First-principles data

## Ag2Al2Te3S (C2)
phonons at Γ and the response to a field (r2SCAN+rVV10) results
static permittivity, as AMSET was given it: 9.2
polar phonon's effective energy: 29 meV

## Sr2AuTe (R-3m, No. 166), (10-17) surface
r2SCAN+rVV10 results
work function: 2.84 eV

## V2SiO4 (Imma, No. 74)
r2SCAN+U results
volume: 10.2 Å³ per atom

## Ta6V3O11 (P-3m1, No. 164), double counting: following, bands: r2scan, kelvin: 600, wavelength: 633
r2SCAN+DMFT at 600 K with no U on the anions results
gap of the paramagnet in DMFT's optics: 1.4 eV
reflectance at 633 nm by DMFT: 32 %
absorption coefficient at 633 nm by DMFT: 7.5 per μm
photon energy at which an insulator's absorption reaches 5 per μm by DMFT: 1.8 eV
solar absorptance of an insulator's 200 nm film by DMFT: 51 %

## LiPd2Be15 (P-6m2)
r2SCAN results
formation energy: -0.18 eV per atom

## Si13C14P (R3), (21-31) surface
r2SCAN results
surface energy: 3.24 J/m²

## Na2N2O3 (P-1, No. 2)
r2SCAN+rVV10 results
calculated band gap: 3.16 eV

## Sc2H2S (P-3m1, No. 164), spin-orbit: if heavy
r2SCAN with the coupling to phonons results
Sommerfeld coefficient γ in r2SCAN, with any correction for spin-orbit coupling: 2.24 mJ/(mol K²)